DFT results

Task: estimate the r2SCAN result for tetragonal Ba$_2$Zn$_7$Al [P$\bar{4}$m2].
Answer: density of electronic states g(E) within roughly 0.4 eV on either side of the Fermi level 0.566 states/eV per atom

Task: estimate the HSE06 result for Pd7Al3 [C2/m].
Answer: density of electronic states g(E) within roughly 0.2 eV on either side of the Fermi level 0.231 states/eV per atom

Q: What does PET-OMAD-S (machine-learned potential) give for a neutral P-on-Pd antisite in LaPd4P2 [P42/mnm] (28-atom cell, from the pure elements)?
A: The E$_{form}$ is 0.91 eV.

Task: estimate the LDA (VWN) result for a neutral Y interstitial in Y4AsSe3 [Pm-3m] (32-atom cell).
Answer: density of electronic states g(E) within roughly 0.4 eV on either side of the Fermi level 0.472 states/eV per atom

Q: What does LDA give for a sheet of NbMoS3Se [Cm] (1 layer)?
A: The VBM depth below vacuum is 6.07 eV.

Task: estimate the HSE06 result for hexagonal CaAg$_6$Ga$_4$ [P$\bar{6}$m2].
Answer: density of electronic states g(E) within roughly 0.4 eV on either side of the Fermi level 0.312 states/eV per atom

Q: What does HSE06 give for Y substituting for Ta in Ta [Im-3m] (6.25% Y)?
A: The density of electronic states g(E) within roughly 0.4 eV on either side of the Fermi level is 1.085 states/eV per atom.

Task: estimate the r2SCAN result for the Pd$_\text{Au}$ defect (site 1 of 5) in monoclinic Au$_5$In$_9$Sn [Cm] (1 in 15).
Answer: substitution energy E$_{sub}$ -0.53 eV

Task: estimate the HSEsol result for a (010)-oriented orthorhombic Pd$_3$Sb$_2$ surface [Ibam] (5.4 Å film).
Answer: theoretical band gap 0.00 eV

Q: What does r2SCAN give for SrAg2GaSn [I4mm]?
A: The lattice parameter along the a axis is 4.659 Å and the lattice constant c is 10.89 Å.

Q: What does MACE-MPA-0 (machine-learned potential) give for MgHf4Zn [P4/mmm]?
A: The stiffness matrix element C44 is 76.05 GPa, the VRH Poisson's ratio is 0.294, the v$_L$ (polycrystal) is 3.821 km/s, the transverse elastic wave velocity in the polycrystal is 2.063 km/s and the Debye temperature from elastic wave velocities is 247.5 K.

Task: estimate the HSE06 result for a (111)-oriented cubic Mn$_3$Rh surface [Pm$\bar{3}$m] (10.3 Å film).
Answer: magnetic moment per atom 1.71 Bohr magnetons per atom

Task: estimate the PBEsol result for a (110)-oriented fluorite NpO$_2$ surface (3.8 Å film).
Answer: γ$_{surf}$ 1.12 J/m^2

Task: estimate the PET-OMAD-S (machine-learned potential) result for orthorhombic IrIn$_3$ [Cmcm].
Answer: enthalpy of formation -0.17 eV/atom

Q: What does HSE06 give for a neutral S vacancy (site 1 of 3) in Pb3SnS4 [Pmn21] (32-atom cell, from the pure elements)?
A: The E$_{form}$ is 2.19 eV.

Task: estimate the r2SCAN+SOC result for a (100)-oriented tetragonal MgZr$_2$In surface [I4/mmm] (8.7 Å film).
Answer: density of electronic states g(E) within roughly 0.2 eV on either side of the Fermi level 0.986 states/eV per atom

Task: estimate the r2SCAN result for the (10-11) surface of NiCu2Sn4 [R-3m] (10.8 Å film).
Answer: mean NN distance 2.566 Å, film thickness measured between the outermost atomic centers 9.309 Å and shortest interatomic distance 2.468 Å

Q: What does PBEsol give for Fe2Pd3Ni7 [Cmmm]?
A: The density is 9.935 g/cm³, the mean NN distance is 2.493 Å, the lattice parameter along the a axis is 5.148 Å, the unit-cell edge length b is 15.47 Å, the lattice constant c is 3.534 Å and the average distance from Fe to its 12 nearest neighbors is 2.568 Å.

Q: What does PBEsol give for orthorhombic Sc$_5$AgSe$_4$S$_4$ [Imm2]?
A: The mean atomic volume is 22.8 Å³/atom.

Task: estimate the PBEsol result for the (101) surface of V5Cr4Zn [P4/mmm] (11.4 Å film).
Answer: γ$_{surf}$ 3.15 J/m^2

Task: estimate the PBEsol result for the V$_\text{Ni}^{0}$ defect in hexagonal CaNi$_3$Al$_2$ [P6/mmm] (36-atom cell).
Answer: density of electronic states g(E) within roughly 0.4 eV on either side of the Fermi level 0.471 states/eV per atom

Task: estimate the DD-r2SCANH result for the Bi$_\text{Te}$ defect in monoclinic NaInSeTe [Cc] (1 in 8) (remark: doubtful).
Answer: theoretical widest DOS gap near the Fermi level E$_F$ 1.742 eV

Task: estimate the r2SCAN result for Zn2PbSiAs4 [Fmm2].
Answer: mean atomic volume 23.9 Å³/atom

Task: estimate the LDA result for a neutral B vacancy in AlBNP [R3m] (64-atom cell).
Answer: theoretical ε(lowest unoccupied) − ε(highest occupied) 0.000 eV